DFT results

At the DFT (r2SCAN) level, Ca8PdZn2 in C2/m shows a worst-axis ρ0λ of 25.4 ×10⁻¹⁶ Ω m² and a current spin polarisation P of -8 %.

At the DFT (r2SCAN) level, Ag4Au3Ga2 in C2/m shows a worst-axis ρ0λ of 14.3 ×10⁻¹⁶ Ω m².